Simulation summary

formula	symmetry	case	theory	remark	result
the gas-phase ion-pair formation e⁻ + BMeCl2 → BMeCl⁺ + Cl⁻ + e⁻	-	-	r²SCAN-D4//ωB97X-D3(BJ)	not checked against measurements	thermochemical onset at 0 K 8.30 eV
IGZO (InGaZnO4)	#10	complex of tin incorporated on the indium sublattice and lithium incorporated on the zinc sublattice, Ga and Zn ordered in rows, charge 0, on the In site with 6 O at 2.17 to 2.23 Å, atom: Sn with 6 O at 2.05 to 2.14 Å, part of the defect	PBEsol ΔSCF on r²SCAN geometries	such values missed their lab check, which had only other elements	Sn 3d binding energy minus that of tin substituting for gallium in charge state +1 -0.61 eV
TiN(001)/a-Al2O3/TiN(001) MIM structure with 5.2 added oxygen atoms per nm²	-	Al atom (bonded to 4 O at 1.73 to 1.79 Å; 5.0 Å into the amorphous Al2O3 from the electrode's outer plane) in a stack	LAK ΔSCF on r²SCAN geometries	atoms' shifts narrowly missed their lab check; one small model of the interface; the stack has a lower, rebuilt form; the shift's zero is unsure by a few tenths of an eV; the frozen core made Al's shifts 12% off in test molecules	Al 2p CLS vs. mean BE in a-Al2O3 at 3–5.5 Å from the metal 0.62 eV
H-terminated Si(100)-(2×1) (one H per dimer atom)	-	band of the Mo-Cl stretch of Cl bonded to Mo (mixed with the skeletal bend at Mo bonded to Cl, two O and Si; one mode per cell) at the reacting site after the step Si-H* + MoO2Cl2 → Si-MoO2Cl* + HCl, 1.2 nm² cell	DFT-PBEsol	the product may have lower forms	avg. bond length (stretching bonds) 2.252 Å
hydroxylated α-cristobalite SiO2(101) (single silanols, 4.9 OH/nm²)	-	surface O atom (bonded to H and Si, and to V of the adsorbate; donating an H bond to O; 0.3 Å below the adsorbate-free surface's top heavy atom) beside intact adsorbed VOCl3, coverage 0.61 per nm²	PBEsol ΔSCF on r²SCAN+rVV10 geometries	its lab check passed, but had no case like this	O 1s core-level binding energy (CLBE, from the surface's pre-adsorption vacuum level, aligned to one measured peak) 538.85 eV; O 1s binding energy shift relative to the substrate peak 0.91 eV
Al2O3/SiO2 on Si(001)	-	O atom (bonded to 1 Si at 1.65 Å and 2 Al at 1.79 to 2.00 Å; 0.1 Å into the amorphous Al2O3 from the SiO2/Al2O3 interface nearest the channel's upper face) in a stack	hybrid DFT (HSE06)	one small model of the interface	oxygen partial atomic charge (IAO scheme, ground state) -0.91 e
clean (100) surface of TiN	-	reaction Mo(PhEt)2 → C16H19Mo* + H* (by C-H scission, on the surface's metal atoms; Mo(PhEt)2 = bis(ethylbenzene)molybdenum) at a full inhibitor layer of butylphosphonic acid (bound by BuPO3H2 → PC4H10O3* + ½ H2; 5.6 per nm²), less one molecule per cell,, 1.78 nm² cell	r²SCAN+rVV10	not checked against measurements; from a constrained structure, not a true saddle; its electronic state is in doubt	activation barrier from the adsorbed state 3.29 eV
aluminum antimonide (AlSb)	#216	non-dissociated screw dislocation, Burgers vector 1/2⟨110⟩, line along ⟨110⟩, core structure: glide set, reconstructed with a double period, dipole array with cores 21 Å apart	dielectric-dependent r²SCAN hybrid on r²SCAN geometries	not checked against measurements	E/L (core + elastic) 0.688 eV/Å
C_Si defect near the polar-face SiO2/4H-SiC interface	-	5.8 Å into the 4H-SiC from interface 1, the Si face, (0001), of 4H-SiC against SiO2, at a site bonded to 4 C, Fermi level at the VBM of 4H-SiC, against graphite and Si	hybrid DFT (HSE06)	one site in one model; not checked against measurements	formation energy, charge state +1 3.67 eV; formation energy, charge state 0 3.47 eV
bixbyite In2O3	Ia-3	Se on O's site, neutral, 1e20 defects/cm³	HSE06 (partly with r²SCAN force constants) + T-matrix and Boltzmann transport	the same calculation in r2SCAN missed its lab check	thermal conductivity (lattice part, 200 K) 15.8 W m⁻¹ K⁻¹; thermal conductivity (lattice part, 400 K) 7.86 W m⁻¹ K⁻¹; thermal conductivity (lattice part, 600 K) 5.55 W m⁻¹ K⁻¹
the reaction CH3CH2CH2* → CH3CHCH2* + H* on Al-terminated Al3Ta(110)	-	-	optB88-vdW//rev-vdW-DF2	not checked against measurements	reaction energy relative to isolated adsorbed species, without coadsorbate interactions 0.77 eV
GB diffusion of Zn in the Σ5 (310)[001] symmetric tilt GB of fcc Cu	-	-	DFT-PBEsol	the same calculation in r2SCAN missed its lab check	[001] diffusion activation energy, migration plus any defect formation 0.81 eV
I atom elimination from SiF2BrI upon gas-phase electron capture to leave the SiF2Br⁻ anion	-	-	r²SCAN-D4//ωB97X-D3(BJ)	not checked against measurements	thermochemical onset at 0 K 0.62 eV
α-aluminium oxide	-	osmium incorporated on the aluminum sublattice, net spin 3 μB at charge +2 and 2 μB at charge +1	DFT (r2SCAN)	such energies were too low in their lab check	vertical optical emission energy, conduction band to defect, charge +2 before capture 4.47 eV; vertical absorption energy for exciting an electron from the defect at charge +1 to the conduction band 6.46 eV; vertical emission energy for radiative capture of a hole by the defect in charge state +1 0.69 eV; E_abs for hole photoemission to the valence band from q = +2 (vertical) 2.69 eV
adsorbed CH2CCHCCH on Al/Ni-terminated NiAl(110)	-	-	rev-vdW-DF2	-	d(C_ads–Ni_surf), shortest 1.92 Å; d(C_ads–Al_surf), shortest 2.03 Å; longest C-H bond length in the adsorbate 1.10 Å; length of the longest C-C bond within the adsorbed species 1.46 Å
rhombohedral lanthanum aluminum oxide	-	complex of an oxygen vacancy and an oxygen vacancy, in its lowest form at each charge	DD-r²SCAN	rough, as the host's stress is far from linear; not checked against measurements	relaxation volume in charge state 0 -2.1 Å³; rate of change of formation energy with (001) in-plane biaxial tensile strain at charge 0 54 meV/%; minimum ∂E_form/∂ε over orientations, uniaxial tension along [100] with lateral relaxation, charge state 0 -10 meV/%; strain derivative of the defect formation energy for uniaxial stress along [100] (tensile strain positive), charge state 0, maximum over defect orientations 55 meV/%
two-atom system of uncharged Y and Ru in free space	-	lowest electronic state found, head-on collision, by centre-of-mass energy	scalar-relativistic MP2	not checked against measurements	r_min at 100 eV 1.114 Å; r_min at 300 eV 0.903 Å; r_min at 1000 eV 0.665 Å
regular Hf-O bond near the a-HfO2/a-In2O3 interface	-	2.0 Å into the amorphous HfO2 from interface 1, total charge 0, reaction: among the atoms of Hf-O + HF, a step that breaks O-H and forms O-H	hybrid DFT (HSE06)	one path at one site in one model; a more direct path may be much lower; an end point may not be fully relaxed; more than one step, with one saddle converged; not checked against measurements	ETS − EIS 0.68 eV; activation energy of the reverse reaction 0.19 eV
TiO2 (anatase, 8 f.u. cell, 2 Si in place of Ti)	-	one quasi-random cell, stress-free, space group C2/m, the ideal anatase cell's axes a ≤ b	r²SCAN+rVV10	not checked against measurements	length of lattice vector a 3.697 Å; b 3.697 Å; unit-cell dimension c 9.302 Å; cell volume per formula unit 31.78 Å³; maximum angular distortion of the unit cell from 90° 0.2 deg
Mg_Mo defect 2.1 Å below the Mo(110) surface	-	-	rev-vdW-DF2	this method missed its lab check on pure metals	substitution energy of Mg for Mo relative to bulk Mg and bulk Mo 0.88 eV; E_segr from a like site at 4.4 Å depth to this site (negative if exothermic) 0.13 eV
bare RuAl(110)	-	C atom (bonded to 3 H and B, and to Ru of the surface; one of 2 alike) of intact adsorbed BMe3, coverage 1.00 per nm²	r²SCAN+rVV10	-	min. C-H bond distance 1.09 Å; maximum bond distance r_max(C–H) 1.17 Å; bonded C–B distance 1.61 Å; adsorbate–substrate bond distance d(C–Ru) 2.40 Å; vertical distance above the highest heavy atom of the adsorbate-free surface 2.5 Å
amorphous indium-niobium oxide with a cation ratio of In:Nb = 5:1	-	-	DFT (r2SCAN)	a learned potential made the glass; not checked against measurements	average effective mass of electrons 0.313 m_e; ε∞ 4.53; density 6.45 g/cm³
gaseous MoCp2(OH)⁺	-	singlet, cation of: bis(cyclopentadienyl)(hydroxo)molybdenum	ωB97X-D3(BJ)	-	stockholder (Hirshfeld) charge on Mo 0.60 e; Hirshfeld (stockholder) charge per cyclopentadienyl fragment 0.26 e; hydroxo ligand Hirshfeld charge q(OH) -0.12 e
Sb on Sn's site in free-standing monolayer 1T-SnSe2	-	-	hybrid DFT (HSE06)	not checked against measurements	neutral formation energy referenced to solid Sb and α-Sn 0.93 eV